Computed values

TlCdF2Cl (P4mm) by rVV10 => C13 33.71 GPa, C33 38.08 GPa, C44 5.87 GPa, Poisson's ratio from the Hill-averaged bulk and shear moduli 0.375
trigonal CoNi3Cu2 (P3m1, #156) by DFT (PBEsol) => C13 116.5 GPa, C33 384.7 GPa, C44 74.21 GPa, maximum atom-resolved spin moment 1.709 μB, Poisson's ratio from the Hill-averaged bulk and shear moduli 0.309, polycrystalline P-wave velocity 5.939 km s⁻¹
Rh2Co (P-3m1) by DFT (PBEsol) => C13 139.7 GPa, C33 511.1 GPa, C44 128.2 GPa, maximum atom-resolved spin moment 1.753 μB, Poisson's ratio from the Hill-averaged bulk and shear moduli 0.266, polycrystalline P-wave velocity 6.356 km s⁻¹
tetragonal Cs2IrFCl5 (I4mm, #107) by DFT (PBEsol) => C13 9.46 GPa, C33 19.30 GPa, C44 7.63 GPa, maximum atom-resolved spin moment 0.486 μB, Poisson's ratio from the Hill-averaged bulk and shear moduli 0.279, polycrystalline P-wave velocity 2.104 km s⁻¹
tetragonal FePd2Ni5 (I4/mmm, #139) by DFT (PBEsol) => C13 180.0 GPa, C33 281.1 GPa, C44 128.7 GPa, maximum atom-resolved spin moment 2.858 μB, Poisson's ratio from the Hill-averaged bulk and shear moduli 0.310, polycrystalline P-wave velocity 5.845 km s⁻¹
trigonal KAgZrF6 (P312, #149) by PBEsol0 => C13 15.61 GPa, C33 19.37 GPa, C44 10.58 GPa, Poisson's ratio from the Hill-averaged bulk and shear moduli 0.333
hexagonal YFe6Si6 (P6/mmm, #191) by DFT (PBEsol) => C13 103.2 GPa, C33 441.8 GPa, C44 112.9 GPa, maximum atom-resolved spin moment 1.180 μB, Poisson's ratio from the Hill-averaged bulk and shear moduli 0.264, polycrystalline P-wave velocity 7.559 km s⁻¹
trigonal Ca2PbI6 (P-31m, #162) by rVV10 => C13 10.72 GPa, C33 22.98 GPa, C44 7.19 GPa, Poisson's ratio from the Hill-averaged bulk and shear moduli 0.292
hexagonal Co3NiCu2 (P-6m2, #187) by DFT (PBEsol) => C13 117.6 GPa, C33 372.2 GPa, C44 66.70 GPa, maximum atom-resolved spin moment 1.592 μB, Poisson's ratio from the Hill-averaged bulk and shear moduli 0.333, polycrystalline P-wave velocity 5.811 km s⁻¹
tetragonal Ti5Fe4Rh (P4/mmm, #123) by DFT (r2SCAN) (remark: doubtful) => C13 2.23 GPa, C33 178.2 GPa, C44 56.41 GPa, maximum atom-resolved spin moment 1.699 μB, Poisson's ratio from the Hill-averaged bulk and shear moduli 0.089, polycrystalline P-wave velocity 4.744 km s⁻¹
rhombohedral Co2Pd2Ni (R3m, #160) by DFT (PBEsol) => C13 133.6 GPa, C33 378.7 GPa, C44 72.69 GPa, maximum atom-resolved spin moment 1.831 μB, Poisson's ratio from the Hill-averaged bulk and shear moduli 0.315, polycrystalline P-wave velocity 5.696 km s⁻¹
SrCaGe (P4/nmm) by DFT (PBEsol) => C13 25.18 GPa, C33 61.75 GPa, C44 16.45 GPa, Poisson's ratio from the Hill-averaged bulk and shear moduli 0.253, polycrystalline P-wave velocity 4.050 km s⁻¹, polycrystalline shear wave velocity 2.328 km s⁻¹
rhombohedral Ti2PdN (R-3m, #166) by DFT (PBEsol) => C13 119.6 GPa, C33 390.1 GPa, C44 62.17 GPa, Poisson's ratio from the Hill-averaged bulk and shear moduli 0.314, polycrystalline P-wave velocity 6.642 km s⁻¹, polycrystalline shear wave velocity 3.462 km s⁻¹
rhombohedral Fe4Co3Ni9 (R-3m, #166) by DFT (PBEsol) => C13 120.2 GPa, C33 441.1 GPa, C44 98.86 GPa, maximum atom-resolved spin moment 2.845 μB, Poisson's ratio from the Hill-averaged bulk and shear moduli 0.292
tetragonal HgZn2SSe2 (I-4m2, #119) by AM05 => C13 52.02 GPa, C33 78.21 GPa, C44 25.48 GPa, Poisson's ratio from the Hill-averaged bulk and shear moduli 0.354, polycrystalline P-wave velocity 3.760 km s⁻¹, polycrystalline shear wave velocity 1.789 km s⁻¹
trigonal LiTlZnSe2 (P3m1, #156) by DFT (LDA) => C13 29.39 GPa, C33 65.97 GPa, C44 26.06 GPa, Poisson's ratio from the Hill-averaged bulk and shear moduli 0.293